Calculated properties

Within r2SCAN+rVV10, Sb3Te [R-3m] is found to have an interband ε2 (0.5 eV) of 87, an interband ε2 (0.75 eV) of 109, an interband ε2 (1 eV) of 64, an interband ε2 (1.25 eV) of 29, an interband ε2 (1.5 eV) of 21 and an interband ε2 (2 eV) of 9.0.
Ca2Ir5Ga4 [Fmmm] was studied in r2SCAN meta-GGA, where its interband ε2 (3 eV) equals 9.3 and its interband ε2 (5 eV) equals 5.8.
TiRhIr [P6_3/mmc] was studied in r2SCAN meta-GGA, where its interband ε2 (0.5 eV) equals 52, its interband ε2 (0.75 eV) equals 36, its interband ε2 (1 eV) equals 17, its interband ε2 (1.25 eV) equals 15, its interband ε2 (1.5 eV) equals 22 and its interband ε2 (2 eV) equals 39.
SmPdZn [P-62m] was studied in r2SCAN meta-GGA, where its interband ε2 (3 eV) equals 11 and its interband ε2 (5 eV) equals 6.3.
Within r2SCAN meta-GGA, Zr6NiSi2 [P-62m] is found to have an interband ε2 (3 eV) of 13 and an interband ε2 (5 eV) of 11.
Within r2SCAN+rVV10, MgBi2 [C2/m] is found to have an interband ε2 (3 eV) of 14 and an interband ε2 (5 eV) of 5.2.
Within r2SCAN meta-GGA, SrZn2 [Imma] is found to have an interband ε2 (3 eV) of 7.6 and an interband ε2 (5 eV) of 3.4.
Within r2SCAN meta-GGA, KY2Ti2O5S2 [P4/mmm] is found to have an interband ε2 (3 eV) of 0.06 and an interband ε2 (5 eV) of 4.3.
YRhP [P2_13] was studied in r2SCAN meta-GGA, where its interband ε2 (3 eV) equals 11 and its interband ε2 (5 eV) equals 7.4.
LiCoAs [P4/nmm] was studied in r2SCAN meta-GGA, where its interband ε2 (3 eV) equals 7.1 and its interband ε2 (5 eV) equals 7.0.
Within r2SCAN meta-GGA, Mg4Pt7Ga6 [Im-3m] is found to have an interband ε2 (0.5 eV) of 69, an interband ε2 (0.75 eV) of 42, an interband ε2 (1 eV) of 40, an interband ε2 (1.25 eV) of 30, an interband ε2 (1.5 eV) of 14 and an interband ε2 (2 eV) of 14.
Ba3Au3Ga2 [Cmcm] was studied in r2SCAN meta-GGA, where its interband ε2 (0.5 eV) equals 61, its interband ε2 (0.75 eV) equals 43, its interband ε2 (1 eV) equals 31, its interband ε2 (1.25 eV) equals 23, its interband ε2 (1.5 eV) equals 17 and its interband ε2 (2 eV) equals 14.
Ta3Sb [P4/mmm] was studied in r2SCAN meta-GGA, where its interband ε2 (3 eV) equals 20 and its interband ε2 (5 eV) equals 16.
Within r2SCAN meta-GGA, Mg2Ag4Ga5 [Immm] is found to have an interband ε2 (0.5 eV) of 87, an interband ε2 (0.75 eV) of 71, an interband ε2 (1 eV) of 63, an interband ε2 (1.25 eV) of 41, an interband ε2 (1.5 eV) of 35 and an interband ε2 (2 eV) of 31.
Ra2MgRuO6 [Fm-3m] was studied in r2SCAN meta-GGA, where its interband ε2 (0.5 eV) equals 0.98, its interband ε2 (0.75 eV) equals 0.31, its interband ε2 (1 eV) equals 3.6, its interband ε2 (1.25 eV) equals 7.0, its interband ε2 (1.5 eV) equals 2.6 and its interband ε2 (2 eV) equals 6.2.
Within r2SCAN meta-GGA, Sc3SiC3 [Cmcm] is found to have an interband ε2 (0.5 eV) of 14, an interband ε2 (0.75 eV) of 12, an interband ε2 (1 eV) of 9.1, an interband ε2 (1.25 eV) of 11, an interband ε2 (1.5 eV) of 11 and an interband ε2 (2 eV) of 9.7.
Ta2NiPd6 [P42/mnm] was studied in r2SCAN meta-GGA, where its interband ε2 (0.5 eV) equals 63, its interband ε2 (0.75 eV) equals 45, its interband ε2 (1 eV) equals 41, its interband ε2 (1.25 eV) equals 29, its interband ε2 (1.5 eV) equals 31 and its interband ε2 (2 eV) equals 27.
Within r2SCAN meta-GGA, Th2RuIr3Si4 [P-4m2] is found to have an interband ε2 (3 eV) of 15 and an interband ε2 (5 eV) of 11.
Within r2SCAN meta-GGA, CuSnAs2 [I-42d] is found to have an interband ε2 (3 eV) of 9.4 and an interband ε2 (5 eV) of 9.3.
Within r2SCAN meta-GGA, MgInSn6 [P4/mmm] is found to have an interband ε2 (0.5 eV) of 211, an interband ε2 (0.75 eV) of 124, an interband ε2 (1 eV) of 78, an interband ε2 (1.25 eV) of 48, an interband ε2 (1.5 eV) of 43 and an interband ε2 (2 eV) of 24.
Within r2SCAN meta-GGA, BaZn3Al3 [P21/m] is found to have an interband ε2 (0.5 eV) of 105, an interband ε2 (0.75 eV) of 63, an interband ε2 (1 eV) of 44, an interband ε2 (1.25 eV) of 40, an interband ε2 (1.5 eV) of 37 and an interband ε2 (2 eV) of 29.
Within r2SCAN meta-GGA, Y2RuSn2 [Ibam] is found to have an interband ε2 (3 eV) of 14 and an interband ε2 (5 eV) of 9.8.
Within r2SCAN+rVV10, MgXe2 [P4/nmm] is found to have an interband ε2 (3 eV) of 3.0 and an interband ε2 (5 eV) of 0.14.
Within r2SCAN meta-GGA, Nb3Ru4Ge [R-3m] is found to have an interband ε2 (0.5 eV) of 65, an interband ε2 (0.75 eV) of 54, an interband ε2 (1 eV) of 36, an interband ε2 (1.25 eV) of 33, an interband ε2 (1.5 eV) of 31 and an interband ε2 (2 eV) of 36.